MACE-MPA-0+D3(BJ) (machine-learned potential) gives CuOSSc (R-3m) a ΔH_f of -2.07 eV/atom.

r2SCAN+D3(BJ) gives Hf3Se10TiZr (Cm) a ΔH_f of -1.50 eV/atom.

DFT-LDA gives CuHfTi (P4/mmm) (remark: doubtful: it includes the strain energy of another functional's geometry) a ΔH_f of -0.09 eV/atom.

GGA-PBEsol gives BaCu2O2 (I41/amd) a ΔH_f of -1.36 eV/atom.

SOGGA gives InLa2Rh2 (Cmce) (remark: doubtful: it includes the strain energy of another functional's geometry) a ΔH_f of -0.62 eV/atom.

r2SCAN+rVV10 gives SrBiO2Br (P21/m) a ΔH_f of -2.21 eV/atom.

GGA-PBEsol gives NiRu3Co4Si3Ge (Pm) a ΔH_f of -0.40 eV/atom.

GGA-PBEsol predicts that AuIr2Si2 (I4/mmm) has a ΔH_f of -0.49 eV/atom.

DFT-LDA predicts that CSZr2 MAX phase (remark: doubtful: it includes the strain energy of another functional's geometry) has a ΔH_f of -1.61 eV/atom.

WC predicts that Ag2HgS2Se2Sn (P1) (remark: doubtful: it includes the strain energy of another functional's geometry) has a ΔH_f of -0.19 eV/atom.

WC predicts that PdPt2Sc3Sn3 (P-62m) has a ΔH_f of -1.01 eV/atom.

TM predicts that In2Sb2Se3Te3 (P1) (remark: doubtful: it includes the strain energy of another functional's geometry) has a ΔH_f of -0.28 eV/atom.

r²SCAN gives PtRh2 (I4/mmm) a ΔH_f of -0.02 eV/atom.

r²SCAN gives Hf3ZrRh4Cu4Zn4 (I222) a ΔH_f of -0.47 eV/atom.

r2SCAN+D4 gives Bi2GaIn2SbSe9 (Cm) (remark: doubtful: it includes the strain energy of another functional's geometry) a ΔH_f of -0.49 eV/atom.

PET-OMat-S (machine-learned potential) gives BrCl2LiMg (P21/m) a ΔH_f of -1.88 eV/atom.

rVV10 predicts that a two-dimensional (2D) nanosheet of MoS2Se2Ta (P2/m) (1 layer) has a ΔH_f of -0.75 eV/atom.

SevenNet-0 (machine-learned potential) gives HgLi2Se4Si (I-42m) a ΔH_f of -0.72 eV/atom.

GGA-PBEsol gives Co2PtNi3 (R-3m) a ΔH_f of -0.03 eV/atom.

RPA@r2SCAN predicts that Ba2O6TaZr (Fm-3m) has a ΔH_f of -3.34 eV/atom.

r²SCAN predicts that BiPd8Sb3Sr4 (Fmm2) has a ΔH_f of -0.78 eV/atom.

r²SCAN predicts that TaPt2 (Pnma) has a ΔH_f of -0.77 eV/atom.

GGA-PBEsol gives IrRuSi2Y (I-4m2) a ΔH_f of -1.07 eV/atom.

PBEsol+D3(BJ) gives a two-dimensional (2D) nanosheet of ClSbSe (C2/m) (1 layer) (remark: doubtful: it includes the strain energy of another functional's geometry) a ΔH_f of -0.45 eV/atom.